Simulation summary

[r2SCAN+rVV10] wurtzite LiI: energy offset between the first and second valence bands = 0.00 eV
[r2SCAN+rVV10] TbNdRb2S4 [P2/m, #10]: energy offset between the first and second valence bands = 0.00 eV
[r2SCAN] Be3RaO4 [P-62c, #190]: energy offset between the first and second valence bands = 0.12 eV
[r2SCAN+rVV10] ZnF2·2H2O [C2/m]: energy offset between the first and second valence bands = 0.08 eV
[r2SCAN] Nb4Ni5Sn5 [I-4]: energy offset between the first and second valence bands = 0.10 eV
[r2SCAN+rVV10] C15H8Cl4N2O [P-1, #2]: energy offset between the first and second valence bands = 0.09 eV
[r2SCAN+rVV10] C4HClN2S2 [P21/c, #14]: energy offset between the first and second valence bands = 0.00 eV
[r2SCAN] ThFr2F6 [P-62m, #189]: energy offset between the first and second valence bands = 0.00 eV